Within HSEsol, zirconium-site titanium in rhombohedral Zr2V3Mn [R-3m] (1/8 substitution) is found to have a DOS within ~0.4 eV of E_F of 0.786 states/eV per atom.
Within DFT-r2SCAN, the (110) facet of cubic Rb3Bi (d_slab = 15.8 Å) is found to have a specific surface energy of 0.24 J/m^2.
Within DFT-r2SCAN, indium-site tantalum (site 2 of 3) in hexagonal Pt3In2 [P6_3/mmc] (1/16 substitution) is found to have a DOS within ~0.4 eV of E_F of 0.264 states/eV per atom.
Aluminum-site copper in cubic Fe2Al3Si [Fd-3m] (1/12 substitution) was studied in MS-B86bl (remark: doubtful: it includes the strain energy of another functional's geometry), where its ΔE_sub equals 0.47 eV.
The (11-20) surface of TlCoBiCl6 [P312] (13.4 Å film) was studied in DFT-r2SCAN, where its net magnetization equals 0.33 μ_B/atom.
Within vdW-DF-cx, a neutral aluminum vacancy (next to 6 Al, 4 Ni and 4 Pt) in tetragonal RuPtNi2Al4 [P4mm] (calculated in a cell of 32 atoms) is found to have a DOS within ~0.4 eV of E_F of 0.394 states/eV per atom.
Within r2SCAN+SOC, tetragonal NbAl [P4/nmm] is found to have a cell volume per atom of 17.3 Å³ per atom.
Within PET-MAD-S 1.6 (machine-learned potential), the (0001) facet of hexagonal MgAg3Zn3 [P6_3/m] (d_slab = 9.0 Å) is found to have a specific surface energy of 0.92 J/m^2.
Within DFT-HSE06, neutral interstitial silver in trigonal Ag2CuAl9 [P-3] (calculated in a cell of 36 atoms) is found to have a DOS within ~0.4 eV of E_F of 0.288 states/eV per atom.
Within DFT-r2SCAN, lanthanum-site erbium in zircon-type LaVO4 (1/6 substitution) is found to have a calculated electronic gap between occupied and empty levels of 2.609 eV.
Within DFT-PBEsol, monoclinic Hf2N2O [C2/m] is found to have a calculated widest band gap in the vicinity of the Fermi level of 1.921 eV and a calculated electronic gap between occupied and empty levels of 1.921 eV.
Within DFT-HSE06, the (010) facet of monoclinic CuSnBiTe3 [P2_1/m] (d_slab = 4.2 Å) is found to have a calculated lowest direct bandgap of 1.485 eV.
Within PBEsol+D3(BJ), a neutral Mg vacancy in Mg2Pb3S4Se [C2/m] (30-atom cell) is found to have a calculated widest band gap in the vicinity of the Fermi level of 0.764 eV and a calculated electronic gap between occupied and empty levels of 0.000 eV.
Within TM, a neutral indium vacancy (site 3 of 5) in monoclinic In5Ga2P3As4 [Cm] (calculated in a cell of 42 atoms) (remark: doubtful: the moment doesn't fit the electron count, so bands are partly filled on this k-mesh) is found to have a net spin magnetic moment per cell of 0.555 μB and a maximum atom-resolved spin moment of 0.103 μB.
Y substituting for Ca (site 2 of 2) in CaPd3Si2 [Imm2] (1 in 6) was studied in TM (remark: doubtful: it includes the strain energy of another functional's geometry), where its ΔE_sub equals -0.27 eV.
The (101) facet of tetragonal RuNi2Al3 [P4/mmm] (d_slab = 8.4 Å) was studied in DFT-r2SCAN, where its work function φ equals 4.46 eV.
orthorhombic ZrTi2V6Mn3 [Immm] was studied in DFT-r2SCAN, where its calculated density equals 6.655 g/cc, its nearest-neighbor distance averaged over all atoms equals 2.504 angstrom, its cell length a equals 4.204 angstrom, its b-axis length equals 8.744 angstrom, its c-axis length equals 8.924 angstrom and its average bond length from Ti to its 14 closest atoms equals 2.770 angstrom.
Within DFT-PBEsol, a neutral thallium vacancy in cubic AgTlVF6 [F-43m] (pure-element reservoirs, 36-atom supercell) is found to have a formation energy E_f of 0.93 eV.
The (001) facet of tetragonal La4Y4Sc [I4/mmm] (d_slab = 7.6 Å) was studied in DFT-HSE06, where its calculated energy gap equals 0.00 eV.
Within vdW-DF-cx, a thin (10-11)-oriented layer of BaFe2H6 (roughly 9 angstroms thick, using the ordered phase's crystallographic axes, outermost hydrogen atoms replaced by chlorine) (remark: doubtful: the cells may differ in a second way, such as a distortion that only some of them made, so their differences needn't come from the stated change) is found to have a DOS within ~0.2 eV of E_F of 0.449 states/eV per atom, a spin polarization near E_F of -66.67 % and a maximum atom-resolved spin moment of 2.536 μB.
triclinic In4Ga2PAs5 [P1] was studied in DFT-r2SCAN, where its cell length a equals 4.187 angstrom, its b-axis length equals 8.356 angstrom and its c-axis length equals 9.405 angstrom.
The (110) surface of TaTe2Br2 [C2/m] (11.1 Å film) was studied in HISS, where its DOS within ~0.2 eV of E_F equals 0.310 states/eV per atom.
Within DFT-PBEsol, iron-site cobalt (next to 8 Fe) in cubic Fe3Ir [Fm-3m] (1/24 substitution) is found to have a ΔE_sub of 0.08 eV.
A (110) film of Sc3Pd2Zn (about 9 Å thick, with Ni for the outermost Pd) was studied in DFT-HSE06, where its DOS within ~0.2 eV of E_F equals 0.553 states/eV per atom.
The (10-10) facet of hexagonal Sc2ZrAl6 [P6/mmm] (d_slab = 6.6 Å) was studied in DFT-r2SCAN, where its work function φ equals 4.28 eV.
Barium-site yttrium in tetragonal perovskite BaTiO3 (1/8 substitution) was studied in DFT-HSE06, where its calculated widest band gap in the vicinity of the Fermi level equals 3.444 eV and its calculated electronic gap between occupied and empty levels equals 0.000 eV. In experiments on undoped BaTiO3 (P4mm), the band gap is 3.4 eV (bulk).
Within DFT-r2SCAN, Pb substituting for As (site 2 of 2) in TaNb3As2P2 [C2] (1 in 8) is found to have a cell length a of 4.835 angstrom, a b-axis length of 11.66 angstrom, a c-axis length of 4.832 angstrom, a doped-site bond distance d_avg, averaged over the 6 nearest neighbours of 2.744 angstrom and a ΔV_atom/V_atom of 1.825 %.
rhombohedral TaNb2Co9 [R-3m] was studied in DFT-r2SCAN, where its DOS within ~0.4 eV of E_F equals 0.878 states/eV per atom, its Hill shear modulus equals 139.3 GPa, its E_Hill equals 355.5 GPa, its C11 equals 460.7 GPa, its C12 equals 174.3 GPa and its C13 equals 154.0 GPa.
Within DFT-r2SCAN, the (10-11) facet of rhombohedral Li2CaAg2P2 [R-3m] (d_slab = 10.9 Å) is found to have an electron affinity χ of 3.07 eV.
monoclinic SrCaLa2Ag2Te6 [Pm] was studied in DFT-HSE06 (remark: doubtful: it includes the strain energy of another functional's geometry), where its E_mix (ref. CaLaAgTe3 and SrLaAgTe3, both P21/m) equals 2.425 meV per atom.
orthorhombic SrCd6ZnAg3 [Amm2] was studied in DFT-r2SCAN, where its DOS within ~0.4 eV of E_F equals 0.382 states/eV per atom, its Hill shear modulus equals 11.83 GPa, its E_Hill equals 33.31 GPa, its E_mix (ref. SrCd6Zn4 and SrCd6Ag4, both P-6m2) equals 1.362 meV per atom, its polycrystalline Poisson's ratio ν (Hill average) equals 0.408 and its longitudinal acoustic velocity (polycrystalline average) equals 3.109 km s⁻¹.
Within PET-OMAD-S (machine-learned potential), a neutral W vacancy (site 3 of 3) in W3MoRu12 [Pmm2] (32-atom cell, from the pure elements) is found to have a formation energy E_f of 4.03 eV.